Simulation summary

PET-OMat-S (machine-learned potential) run on Hf2NbCr3N6 in P3m1 (remark: without LO-TO splitting) finished: ω_max(Γ) = 565 cm⁻¹
r2SCAN run on FeBe4Si in F-43m finished: formation energy from the elements = -0.16 eV atom⁻¹